orthorhombic Cu3AsS4 (010) with a tetragonal ZnSnSb2 (101) overlayer by r2SCAN+rVV10 → work of separation 0.64 J/m², shortest distance across 2.46 Å, interface dipole -0.42 eV
substitutional La on the Co site at the CoSi2(001)/Si(001) interface (7-fold model), at a coverage of 1.69 × 10¹⁴ atoms cm⁻² by HSE06 hybrid DFT (remark: another sort of site lies lower; the contact is strongly strained; an idealized interface; the same calculation in r2SCAN failed its lab check) → energy relative to the main interface site (in place of Co, in the interface) 0.00 eV, energy relative to the main interface site (as an interstitial, in the interface) -0.01 eV, energy relative to the main interface site (in place of Co, in the interior of CoSi2) 5.52 eV
cubic Sc3InN (100) with an orthorhombic Co2Si (100) overlayer by r2SCAN+rVV10 → work of separation 4.45 J/m², shortest distance across 1.88 Å, contact potential 0.69 eV
interface of Ga0.0625Al0.9375As with In0.375Ga0.625As0.3125P0.6875 on GaAs(001) by HSE06 + SOC → electron barrier from the first layer into the second -0.101 eV, hole barrier from the first layer into the second -0.256 eV, calculated first layer's gap 1.968 eV, calculated second layer's gap 1.611 eV
crystalline Pt3Ni in contact with a-HfSiO4 by r2SCAN with HSE06 band edges (remark: a learned potential made the glass; doubtful) → hole barrier 3.358 eV
Ta (110)/HfO2 (001) (tetragonal zirconia type) stack by r2SCAN+rVV10 (remark: this method failed a lab check: a work of adhesion's change between two substrates) → work of separation 2.42 J/m², work of adhesion (at most twice the metal's surface energy) 2.42 J/m², contact angle 99 degrees
cubic Ag2O (100) with a trigonal GeO2 (10-11) overlayer by r2SCAN+rVV10 → shortest distance across 1.72 Å, interface dipole 1.28 eV
interface of β-AlGaO3 with β-In0.25Al0.75GaO3 on β-Ga2O3(001) by a dielectric-dependent hybrid + SOC (remark: this method failed a lab check: barrier for holes) → hole barrier from the first layer into the second -0.064 eV
P-3m1 La2O3(0001) on Fm-3m ZrN(100) by r2SCAN+rVV10 (remark: an idealized interface; this method failed its lab check) → inverse interface capacitance with relaxed ions 0.5 m²/F, added equivalent oxide thickness with relaxed ions 0.2 Å
Pmmn Ag3Sn(100) on Cmc21 BaZnF4(110) by r2SCAN+rVV10 with HSE06 band edges (remark: this method failed a lab check: a barrier's change between two metals on one substrate) → electron barrier 2.83 eV, hole barrier 4.33 eV
film of ZrVSi on 3C-SiC (110) by r2SCAN meta-GGA → interface energy 2.20 J/m²
trigonal ZrS2 (0001) with a tetragonal MoB (001) overlayer by r2SCAN+rVV10 → shortest distance across 2.54 Å, interface dipole -0.68 eV
rhombohedral NiCl2 (0001) with a monoclinic Ni3Sn4 (20-1) overlayer by r2SCAN+rVV10 → shortest distance across 3.16 Å, interface dipole -0.65 eV
cubic Cs (100)/tetragonal Cu2CdSiTe4 (001) Schottky contact by r2SCAN+rVV10 with HSE06 band edges (remark: this method failed a lab check: a barrier's change between two metals on one substrate) → electron barrier 1.00 eV, hole barrier 0.14 eV
tetragonal BiOBr (001) with a cubic RuS2 (100) overlayer by r2SCAN+rVV10 → work of separation 0.79 J/m², shortest distance across 2.68 Å, interface dipole 0.20 eV
interface of KNbO3 with CaZrO3 on KTaO3(001) by a dielectric-dependent hybrid + SOC → hole barrier from the first layer into the second 0.508 eV, calculated first layer's gap 2.902 eV, calculated second layer's gap 6.178 eV
trigonal ZrS2 (0001) with a rhombohedral PtTe (0001) overlayer by r2SCAN+rVV10 (remark: this method failed a lab check: work of separation) → work of separation 0.33 J/m²
monoclinic La2SiO5 (10-1)/tetragonal BaO2 (001) heterointerface by r2SCAN+rVV10 with HSE06 band edges → valence offset (film less substrate) -0.84 eV, conduction offset (film less substrate) 1.55 eV
film of HfSn on Si (001) by r2SCAN meta-GGA → interface energy 0.50 J/m²
Zr3Cu4Si2 on AlP(110) by r2SCAN meta-GGA → interface energy 0.75 J/m²
cubic LaAlO3 (110) with a hexagonal Ti (10-11) overlayer by r2SCAN+rVV10 (remark: this method failed a lab check: work of separation) → work of separation 2.61 J/m²
I4/mcm Co2B(110) on P63mc CdSe(10-10) by r2SCAN+rVV10 (remark: this method failed a lab check: work of separation) → work of separation 1.99 J/m²
Ta3Tl in contact with a-SiO2 by r2SCAN meta-GGA (remark: a learned potential made the glass) → effective work function 3.982 eV, work function of the parted electrode 4.159 eV, unrelaxed work of separation 0.643 J/m²
film of TiAl on AlN (000-1) by r2SCAN with HSE06 band edges (remark: this method failed its lab check) → electron barrier 0.56 eV, hole barrier 5.05 eV